Calculated properties

r2SCAN-D4//ωB97X-D3(BJ) run on gas-phase ion-pair formation e⁻ + TiMe3 → TiMe2⁺ + CH3⁻ + e⁻ (remark: not checked against measurements) finished: thermochemical threshold energy at 0 K = 9.47 eV
PBE0-D3(BJ)//ωB97X-D3(BJ) run on IrH(CO)2⁻ formation from gaseous IrH(CO)3 by electron-induced dipolar dissociation with loss of CO⁺ (remark: not checked against measurements) finished: thermochemical threshold energy at 0 K = 14.39 eV
PBE0-D3(BJ)//ωB97X-D3(BJ) run on the gas-phase ion-pair formation e⁻ + Ga(GeH3)Cl2 → Ga(GeH3)Cl⁺ (rearranged) + Cl⁻ + e⁻ (remark: not checked against measurements) finished: thermochemical threshold energy at 0 K = 7.08 eV
r2SCAN-D4//ωB97X-D3(BJ) run on reaction MoSCl2(g) + e⁻ → MoCl2(g) + S⁻(g) (remark: not checked against measurements) finished: thermochemical threshold energy at 0 K = 2.65 eV
ωB97M-V//ωB97X-D3(BJ) run on gas-phase dissociative ionization e⁻ + MoO2Cl2(NHMe2) → MoO2Cl(NHMe2)⁺ + Cl + 2 e⁻ (remark: not checked against measurements) finished: thermochemical threshold energy at 0 K = 10.53 eV
PBE0-D3(BJ)//ωB97X-D3(BJ) run on gas-phase dissociative electron attachment e⁻ + Mo(O)Me → MoMe⁻ + O (remark: not checked against measurements) finished: thermochemical threshold energy at 0 K = 5.44 eV
CCSD(T)//ωB97X-D3(BJ) run on dissociative attachment of a free electron to MgHCl (gas phase, products MgCl⁻ and H) (remark: not checked against measurements) finished: thermochemical threshold energy at 0 K = 1.36 eV
CCSD(T)//ωB97X-D3(BJ) run on gas-phase dissociative ionization e⁻ + CF3OCF=CF2 → CF2CFO + CF3⁺ + 2 e⁻, parent molecule: perfluoro(methyl vinyl ether) finished: thermochemical threshold energy at 0 K = 11.51 eV
r2SCAN-D4//ωB97X-D3(BJ) run on gas-phase dissociative ionization e⁻ + norbornadiene → C7H7 (SMILES C1=CC2C=C[C]1C2) + H⁺ + 2 e⁻, parent molecule: bicyclo[2.2.1]hepta-2,5-diene finished: thermochemical threshold energy at 0 K = 18.01 eV
B2GP-PLYP-D3(BJ)//ωB97X-D3(BJ) run on reaction Ti(O)H(g) + e⁻ → TiO(g) + H⁻(g) (remark: not checked against measurements) finished: thermochemical threshold energy at 0 K = 1.91 eV
r2SCAN-D4//ωB97X-D3(BJ) run on gas-phase ion-pair formation e⁻ + NHSiMe3 → SiMe3⁺ + NH⁻ + e⁻, parent molecule: trimethylsilylaminyl radical (remark: not checked against measurements) finished: thermochemical threshold energy at 0 K = 9.83 eV
r2SCAN-D4//ωB97X-D3(BJ) run on dissociative ionization of gas-phase TaCl4(OH) by electron impact to give TaCl3(OH)⁺ + Cl + 2e⁻ (remark: not checked against measurements) finished: thermochemical threshold energy at 0 K = 10.58 eV
ωB97M-V//ωB97X-D3(BJ) run on gas-phase dissociative ionization e⁻ + RhMe(CO)3 → RhMe(CO)2 + CO⁺ + 2 e⁻ (remark: not checked against measurements) finished: thermochemical threshold energy at 0 K = 15.61 eV
B2GP-PLYP-D3(BJ)//ωB97X-D3(BJ) run on gas-phase DEA channel TiCl(OH) + e⁻ → TiCl + OH⁻ (remark: not checked against measurements) finished: thermochemical threshold energy at 0 K = 3.61 eV
r2SCAN-D4//ωB97X-D3(BJ) run on the gas-phase dissociative electron attachment e⁻ + Me2S2 → CH3SS⁻ + CH3, parent molecule: dimethyl disulfide (remark: not checked against measurements) finished: thermochemical threshold energy at 0 K = 0.63 eV
B2GP-PLYP-D3(BJ)//ωB97X-D3(BJ) run on reaction SnCl3(NH2)(g) + e⁻ → SnCl2(NH2)(g) + Cl⁻(g) (remark: not checked against measurements) finished: thermochemical threshold energy at 0 K = 0.03 eV
B2GP-PLYP-D3(BJ)//ωB97X-D3(BJ) run on ionizing electron–(CF3)2CHOH collision in the gas phase that yields the CF3CHOH cation, a neutral CF3 fragment and 2 free electrons, parent molecule: hexafluoroisopropanol (remark: this method's mean absolute error is over its lab check's limit) finished: thermochemical threshold energy at 0 K = 11.90 eV
r2SCAN-D4//ωB97X-D3(BJ) run on gas-phase dissociative electron attachment e⁻ + AlCl(OtBu) → Al(OtBu) + Cl⁻ (remark: not checked against measurements) finished: thermochemical threshold energy at 0 K = -0.28 eV
B2GP-PLYP-D3(BJ)//ωB97X-D3(BJ) run on ionizing collision of an electron with a free SiF2 molecule producing SiF + F⁺ + 2e (remark: not checked against measurements) finished: thermochemical threshold energy at 0 K = 23.91 eV
ωB97M-V//ωB97X-D3(BJ) run on I⁻ formation via the gas-phase ion-pair process MnI + e → I⁻ + Mn⁺ + e (remark: not checked against measurements) finished: thermochemical threshold energy at 0 K = 6.60 eV
CCSD(T)//ωB97X-D3(BJ) run on gas-phase dissociative ionization e⁻ + NbO(OMe) → NbO + OCH3⁺ (rearranged) + 2 e⁻ (remark: not checked against measurements; some of this molecule's thresholds have a large triples correction) finished: thermochemical threshold energy at 0 K = 11.38 eV
ωB97M-V//ωB97X-D3(BJ) run on gas-phase dissociative ionization e⁻ + Zn(NMe2)2 → Zn(NMe2) + NMe2⁺ + 2 e⁻ (remark: not checked against measurements; a ground state's spin is unsure; the ion is taken intact, though it has a lower isomer) finished: thermochemical threshold energy at 0 K = 11.79 eV
PBE0-D3(BJ)//ωB97X-D3(BJ) run on Ca(allyl)(g) + e⁻ → Ca(g) + allyl⁻(g) (remark: not checked against measurements) finished: thermochemical threshold energy at 0 K = 1.23 eV
ωB97M-V//ωB97X-D3(BJ) run on EI fragmentation of gaseous Mg(OAc) to Mg⁺ (Mg(OAc) + e⁻ → Mg⁺ + OAc + 2e⁻) (remark: not checked against measurements) finished: thermochemical threshold energy at 0 K = 11.15 eV
PBE0-D3(BJ)//ωB97X-D3(BJ) run on ionizing electron–PH(SiH3) collision in the gas phase that yields the PH cation, a neutral SiH3 fragment and 2 free electrons (remark: not checked against measurements) finished: thermochemical threshold energy at 0 K = 13.07 eV
ωB97M-V//ωB97X-D3(BJ) run on gas-phase ion-pair formation e⁻ + HMe-amd → CH3NC(CH3)NH⁺ (rearranged) + CH3⁻ + e⁻, parent molecule: N,N'-dimethylacetamidine (remark: not checked against measurements) finished: thermochemical threshold energy at 0 K = 9.61 eV
r2SCAN-D4//ωB97X-D3(BJ) run on reaction SiHFCl(g) + e⁻ → SiFCl(g) + H⁻(g) (remark: not checked against measurements) finished: thermochemical threshold energy at 0 K = 1.43 eV
r2SCAN-D4//ωB97X-D3(BJ) run on dissociative attachment of a free electron to TeO2(OH) (gas phase, products TeO(OH)⁻ and O) (remark: not checked against measurements) finished: thermochemical threshold energy at 0 K = 1.18 eV
ωB97M-V//ωB97X-D3(BJ) run on gas-phase dissociative electron attachment e⁻ + InMe(acac) → In(acac) + CH3⁻, acac: acetylacetonato (remark: not checked against measurements) finished: thermochemical threshold energy at 0 K = 0.70 eV
B2GP-PLYP-D3(BJ)//ωB97X-D3(BJ) run on gas-phase dissociative ionization e⁻ + InEtCl2 → InEtCl⁺ + Cl + 2 e⁻ (remark: not checked against measurements) finished: thermochemical threshold energy at 0 K = 10.65 eV
r2SCAN-D4//ωB97X-D3(BJ) run on the gas-phase dissociative electron attachment e⁻ + SnH3(CF3) → SnH2(CF3) + H⁻ (remark: not checked against measurements) finished: thermochemical threshold energy at 0 K = 2.42 eV
B2GP-PLYP-D3(BJ)//ωB97X-D3(BJ) run on dissociative ionization of gas-phase SiFClBrI by electron impact to give SiFClI⁺ + Br + 2e⁻ (remark: not checked against measurements) finished: thermochemical threshold energy at 0 K = 11.64 eV